First-principles data

orthorhombic DyLuNi₂Ga₄ (Amm2) was studied in HSE06 (remark: not the ground state), where its density of states N(E) averaged over approximately E_F ± 0.2 eV equals 0.320 states/eV per atom, its spin polarisation in the vicinity of the Fermi level equals -13.09 % and its highest spin moment of any atom equals 5.069 μ_B.

tetragonal Sn₂GePb (I4̄2d) ([001] axis strained by +1.5%, remaining dimensions unchanged) was studied in r²SCAN, where its density of states N(E) averaged over approximately E_F ± 0.2 eV equals 0.085 states/eV per atom, its strain energy E_s equals 1.269 meV per atom and its uniaxial stress (+ tensile, − compressive) equals 0.938 GPa.

tetragonal Pt₄NiCuGa₂ (P4/mmm) was studied in HSE06, where its density of states N(E) averaged over approximately E_F ± 0.2 eV equals 0.316 states/eV per atom.

Within r²SCAN, Mn5Ru (Amm2) is found to have a density of states N(E) averaged over approximately E_F ± 0.2 eV of 1.196 states/eV per atom.

trigonal Pd₂AuAgSn₄ (P3̄m1) was studied in SCAN, where its density of states N(E) averaged over approximately E_F ± 0.2 eV equals 0.343 states/eV per atom.

Within r²SCAN, tetragonal OsSn₂ (I4/mcm) ([100] axis strained by +3%, remaining dimensions unchanged) is found to have a density of states N(E) averaged over approximately E_F ± 0.2 eV of 0.797 states/eV per atom, a strain energy E_s of 13.87 meV per atom and a uniaxial stress (+ tensile, − compressive) of 7.010 GPa.

orthorhombic MnCo₃Pd (Imm2) (-3.6% biaxial strain parallel to (010)) was studied in r²SCAN, where its density of states N(E) averaged over approximately E_F ± 0.2 eV equals 0.780 states/eV per atom, its spin polarisation in the vicinity of the Fermi level equals -55.92 % and its highest spin moment of any atom equals 3.228 μ_B.

tetragonal CuAuSn (I4/mmm) was studied in v2-sregTM, where its density of states N(E) averaged over approximately E_F ± 0.2 eV equals 0.298 states/eV per atom.

Within PBEsol, trigonal Pd₄CuIn₅ (P3m1) (-1% biaxial strain parallel to (0001)) is found to have a density of states N(E) averaged over approximately E_F ± 0.2 eV of 0.416 states/eV per atom, a strain energy E_s of 0.742 meV per atom and an average in-plane normal stress (+ tensile, − compressive) of -0.659 GPa.

W2RuPt2Si4 (P3m1) was studied in PBEsol, where its density of states N(E) averaged over approximately E_F ± 0.2 eV equals 0.426 states/eV per atom, its shear modulus (VRH average) equals 51.00 GPa, its Hill-averaged Young's modulus equals 141.1 GPa, its elastic modulus C11 equals 275.7 GPa, its elastic modulus C12 equals 168.7 GPa and its elastic modulus C13 equals 159.7 GPa.

Within PBEsol, orthorhombic PdAg₂Se (Cmcm) (lattice fixed to that of PdAg₂S) is found to have a density of states N(E) averaged over approximately E_F ± 0.2 eV of 0.173 states/eV per atom.

orthorhombic VCrB₂ (Amm2) (+1.5% biaxial strain parallel to (001)) was studied in BLYP, where its density of states N(E) averaged over approximately E_F ± 0.2 eV equals 0.582 states/eV per atom and its avg. Fermi velocity v_F equals 3.378 10⁵ m/s.

cubic LuNiZn₄ (F4̄3m) (lattice fixed to that of LuRuZn₄) was studied in HISS, where its density of states N(E) averaged over approximately E_F ± 0.2 eV equals 0.469 states/eV per atom.

Within r2SCAN+rVV10, C15 ZrCo2 (Fd-3m) is found to have a density of states N(E) averaged over approximately E_F ± 0.2 eV of 1.205 states/eV per atom.

Within PBEsol, hexagonal IrNi₅ (P6̄2m) (under 8 GPa pressure) is found to have a density of states N(E) averaged over approximately E_F ± 0.2 eV of 1.590 states/eV per atom, a spin polarisation in the vicinity of the Fermi level of -49.43 % and a highest spin moment of any atom of 0.700 μ_B.

Within PBEsol, AgPtCuAl5 (P4mm) (+1.5% uniaxial strain along [001], other dimensions held) is found to have a density of states N(E) averaged over approximately E_F ± 0.2 eV of 0.297 states/eV per atom, a strain energy E_s of 1.894 meV per atom and a uniaxial stress (+ tensile, − compressive) of 2.681 GPa.

Within PBEsol, orthorhombic CrAg₂ (Cmcm) (lattice fixed to that of CrPt₂) is found to have a density of states N(E) averaged over approximately E_F ± 0.2 eV of 0.709 states/eV per atom, a spin polarisation in the vicinity of the Fermi level of 35.66 % and a highest spin moment of any atom of 3.336 μ_B.

Within r2SCAN+SOC, TaMoAuAl5 (Pmm2) (+0.5% biaxial strain in the (100) plane) is found to have a density of states N(E) averaged over approximately E_F ± 0.2 eV of 0.277 states/eV per atom.

monoclinic Nb₂TaV₂Al (C2/m) (+4.5% [001]/[010] shear strain) was studied in SOGGA, where its density of states N(E) averaged over approximately E_F ± 0.2 eV equals 0.943 states/eV per atom, its strain energy E_s equals 7.524 meV per atom and its tangential stress equals 3.407 GPa.

hexagonal Ni₃AuIn₂ (P6/mmm) ((0001) in-plane biaxial strain of -2.4%, no out-of-plane cell relaxation) was studied in LDA, where its density of states N(E) averaged over approximately E_F ± 0.2 eV equals 0.742 states/eV per atom, its strain energy E_s equals 22.45 meV per atom and its average in-plane normal stress (+ tensile, − compressive) equals -9.987 GPa.

monoclinic Mg₂Au₃Ag₄ (C2/m) was studied in WC, where its density of states N(E) averaged over approximately E_F ± 0.2 eV equals 0.243 states/eV per atom.

orthorhombic AlBiS (Cmc2₁) (-3% biaxial strain parallel to (001)) was studied in vdW-DF, where its density of states N(E) averaged over approximately E_F ± 0.2 eV equals 0.147 states/eV per atom and its average in-plane normal stress (+ tensile, − compressive) equals -2.741 GPa.

Mo3NbW2Ag2 (Pmm2) (at 3 GPa) was studied in r2SCAN+D3(BJ), where its density of states N(E) averaged over approximately E_F ± 0.2 eV equals 0.886 states/eV per atom.

Within LDA, monoclinic CsCuAs (C2/m) (-1.5% biaxial strain parallel to (100)) is found to have a density of states N(E) averaged over approximately E_F ± 0.2 eV of 0.702 states/eV per atom.